formula	space group	system	theory	remark	vacuum work function [eV]
Ba$_2$Cd(110)	I4/mmm, no. 139	11.9 Å film	LDA	-	2.69
CsPtF$_6$(11$\bar{2}$0)	R$\bar{3}$m, no. 166	4.0 Å film	PBEsol	-	7.64
Ru$_5$Ni$_3$(11$\bar{2}$0)	P$\bar{6}$m2, no. 187	6.6 Å film	r2SCAN+rVV10	-	4.58
Ru4Co	-	(0001) film, about 11 Å thick ({111} on the underlying cubic axes), with Fe for the outermost Ru	LDA	doubtful	5.03
Mg$_2$La$_3$Ag(101)	P4/mmm, no. 123	11.0 Å film	HSE06	-	2.83
Sr5Ca2	C2/m	(010) surface, 8.7 Å film	MGGAC	-	2.59
Pd$_3$Ag$_2$Sn(001)	P2/m, no. 10	20.8 Å film	optPBE-vdW	-	4.87
Nb$_2$RuTe$_4$	-	slab model of the (110) surface, about 11 Å thick (on the ordered crystal's own axes), with S for the outermost Te	HSE06	-	4.68
VCo$_4$Al$_5$(101)	P4/mmm, no. 123	11.0 Å film	r²SCAN	doubtful	4.19
ZrTi$_4$Fe$_5$(110)	P4/mmm, no. 123	8.4 Å film	r²SCAN	doubtful: the cells may be in different spin or electronic states, so their differences needn't come from the stated change	4.44
Ti6Bi2P	P-62m	(10-10) surface, 6.3 Å film	PBEsol	-	3.96
YScGa	-	slab model of the (100) surface, about 8 Å thick (on the ordered crystal's own axes)	SG4	-	3.83
VO(100)	P4/nmm, no. 129	4.2 Å film	r2SCAN+D3(BJ)	-	3.52
Ti$_5$Mo$_3$(110)	P4/mmm, no. 123	11.2 Å film	r²SCAN	-	4.54
Rh2ZnB	Cmcm	(110) face, film thickness 11.2 Å	PBEsol	-	4.36
YMn2B2	I4/mmm	(100) face, film thickness 6.9 Å	PBEsol	-	3.89
Hf$_4$ZrCo$_5$(110)	P4/mmm, no. 123	8.8 Å film	HSE06	doubtful	4.08
BaIrGe(100)	P4/nmm, no. 129	4.2 Å film	PBEsol	doubtful	2.77
Ti$_5$Ni$_7$(10$\bar{1}$0)	P$\bar{3}$m1, no. 164	12.4 Å film	r2SCAN+rVV10	-	4.23
Sn$_3$CuO$_4$	Amm2, no. 38	nanosheet, 2 layers	LDA	doubtful	4.93
GaAlBAs$_3$(100)	Imm2, no. 44	9.4 Å film	PBEsol	doubtful	4.75
Mg2MnNi3	P63/mmc	(10-10) surface, 8.4 Å film	PBEsol	-	3.97
MgNi2Sb	Fm-3m	(110) surface, 6.5 Å film	LDA	-	4.36
AgCu$_4$Al$_3$(11$\bar{2}$0)	P3m1, no. 156	5.5 Å film	r²SCAN	-	4.22